Formula & Space group & measured & Functional & Result \\
\hline
lead molybdate (PbMoO$_{4}$) & Pmn2$_{1}$, #31 & PbMoO4 (tetragonal 4/m, I41/a): density = 6.95 g/cm³ (single crystal) & DFT-r2SCAN & density 6.15 g/cm³; cohesive energy 5.21 eV/atom \\
Li5P2 & R-3m & - & DFT-r2SCAN & density 1.57 g/cm³; energy above competing phases 96 meV/atom; cohesive energy 2.77 eV/atom; states at Fermi level 0.43 per eV per atom \\
LuRhPdGe$_{2}$ & I-4m2, #119 & - & DFT-r2SCAN & density 10.17 g/cm³; energy above competing phases 67 meV/atom; cohesive energy 5.10 eV/atom; states at Fermi level 0.52 per eV per atom \\
Rb$_{2}$Th$_{2}$O$_{5}$ & C2/m, #12 & - & DFT-PBE & density 6.10 g/cm³; energy above competing phases 59 meV/atom; cohesive energy 6.22 eV/atom \\
WMoO$_{6}$ & P2$_{1}$, #4 & - & r2SCAN+rVV10 & density 6.06 g/cm³; cohesive energy 6.14 eV/atom \\
Cu$_{2}$HfTe$_{3}$ & C2/m, #12 & - & DFT-r2SCAN & density 7.59 g/cm³; energy above competing phases -24 meV/atom; cohesive energy 4.05 eV/atom \\
NaZnP & P4/nmm, #129 & - & DFT-r2SCAN & density 3.54 g/cm³; energy above competing phases 22 meV/atom \\
Zr$_{2}$Ru$_{3}$Si & R-3m, #166 & - & DFT-r2SCAN & density 8.91 g/cm³; energy above competing phases 161 meV/atom; cohesive energy 6.45 eV/atom; states at Fermi level 0.94 per eV per atom \\